Simulation summary

formula & system & method & remark & net atomic charge on the attacked Ta (Bader) [e] & net atomic charge of the leaving O from Bader analysis [e] \\
\hline
non-crystalline Ta2O5 & reaction Ta-O + H2S → Ta-SH + H-O of one molecule with one Ta-O bond, pristine network before the molecule arrives, at one representative 1.87 Å bond from the attacked Ta in its TaO6 unit to the leaving O, which bridges 2 Ta at 135° & r²SCAN+rVV10 & a learned potential made the glass & 2.94 & -1.16 \\